Ni₃PdSe₆ in R3, neutral V_Se defect (site 2 of 2), supercell of 30 atoms by DFT (r2SCAN) => electronic DOS in a window of about ±0.4 eV centered on the Fermi energy 0.587 states/eV per atom
NbPt₉Zr₂ in P4/mmm, Fe_Pt defect (site 2 of 4), substitution level 1/18 by DFT (r2SCAN) (remark: doubtful: the average over energy may be far from the value at the Fermi level itself, and can even change the other way) => electronic DOS in a window of about ±0.4 eV centered on the Fermi energy 0.412 states/eV per atom
CoPdZnO4 in Imma by AM05 => electronic DOS in a window of about ±0.4 eV centered on the Fermi energy 0.428 states/eV per atom
Pd₅Ti₂ in P1̄, Mn_Ti defect, substitution level 1/8 by DFT (r2SCAN) => electronic DOS in a window of about ±0.4 eV centered on the Fermi energy 0.661 states/eV per atom, degree of spin polarisation around E_F -3.34 %, net spin magnetic moment per cell 3.686 μ_B, maximum site-projected spin moment 4.175 μ_B
Pt3Se4Te2 in R3, Sb substituting for Te (site 2 of 2), 1 in 8 by DFT (r2SCAN) => electronic DOS in a window of about ±0.4 eV centered on the Fermi energy 0.264 states/eV per atom
AsRh₆Sn₃Sr in P6̄m2 by hybrid DFT (HSE06) => electronic DOS in a window of about ±0.4 eV centered on the Fermi energy 0.332 states/eV per atom
AlAu₃Pd₄ in I4/mmm by r²SCAN+SOC => electronic DOS in a window of about ±0.4 eV centered on the Fermi energy 0.300 states/eV per atom
FeH₃Na in P6₃/mmc by hybrid DFT (HSE06) (remark: doubtful: the cell's symmetry or starting geometry may have kept it from a lower structure) => electronic DOS in a window of about ±0.4 eV centered on the Fermi energy 0.186 states/eV per atom, degree of spin polarisation around E_F -44.19 %, maximum site-projected spin moment 2.502 μ_B
BiNiTe in Pmn2₁, Cu_Ni defect, substitution level 1/8 by HSE12s => electronic DOS in a window of about ±0.4 eV centered on the Fermi energy 0.388 states/eV per atom
Hf3ZrSeTe7 in Cm by r²SCAN+D3(BJ) => electronic DOS in a window of about ±0.4 eV centered on the Fermi energy 0.205 states/eV per atom
As₂Cu₄Sr in P4₂/mnm by HISS => electronic DOS in a window of about ±0.4 eV centered on the Fermi energy 0.116 states/eV per atom
HfNbZn₂ in P4/mmm by hybrid DFT (HSE06) => electronic DOS in a window of about ±0.4 eV centered on the Fermi energy 0.425 states/eV per atom
Ag₃F₇Fe in Cmmm, neutral V_Ag defect (8-fold site), supercell of 33 atoms by hybrid DFT (HSE06) (remark: not the ground state) => electronic DOS in a window of about ±0.4 eV centered on the Fermi energy 0.147 states/eV per atom, degree of spin polarisation around E_F 99.93 %, net spin magnetic moment per cell 11 μ_B, maximum site-projected spin moment 4.254 μ_B
Ca₆IrPdSr₂ in Fm3̄m, neutral Nᵢ defect, supercell of 40 atoms by hybrid DFT (HSE06) => electronic DOS in a window of about ±0.4 eV centered on the Fermi energy 0.576 states/eV per atom
AsCuSe in Pnma by r²SCAN+SOC => electronic DOS in a window of about ±0.4 eV centered on the Fermi energy 0.128 states/eV per atom
AlGa₆Mg in P4/mmm, Sn_Ga defect (next to 8 Ga and 4 Mg), x_Sn = 8.33% by DFT-PBEsol => electronic DOS in a window of about ±0.4 eV centered on the Fermi energy 0.370 states/eV per atom
LaPd₆Zr in P4/mmm by DFT (r2SCAN) => electronic DOS in a window of about ±0.4 eV centered on the Fermi energy 0.183 states/eV per atom
N₂WZn in P6₃mc, Ta_W defect, substitution level 1/8 by SG4 => electronic DOS in a window of about ±0.4 eV centered on the Fermi energy 0.085 states/eV per atom
CW₂ in P3̄1m, Sc_W defect, substitution level 1/18 by hybrid DFT (HSE06) => electronic DOS in a window of about ±0.4 eV centered on the Fermi energy 0.387 states/eV per atom
Pd3Se in Cmcm, Br substituting for Se, 1 in 8 by HISS => electronic DOS in a window of about ±0.4 eV centered on the Fermi energy 0.256 states/eV per atom
ordered SrMgSi₀.₅Ge₀.₅ in P4mm by MS-B86bl => electronic DOS in a window of about ±0.4 eV centered on the Fermi energy 0.097 states/eV per atom
Sr2Au4InGa3 in P-4m2, neutral Au vacancy (site 3 of 3), 30-atom cell by DFT (r2SCAN) => electronic DOS in a window of about ±0.4 eV centered on the Fermi energy 0.437 states/eV per atom
Cu₄MgY in F4̄3m, neutral Y_Mg defect, supercell of 24 atoms by optB88-vdW => electronic DOS in a window of about ±0.4 eV centered on the Fermi energy 0.550 states/eV per atom
Ti6ZnBi in Pm-3, In substituting for Bi, 1 in 4 by DFT-PBEsol => electronic DOS in a window of about ±0.4 eV centered on the Fermi energy 1.349 states/eV per atom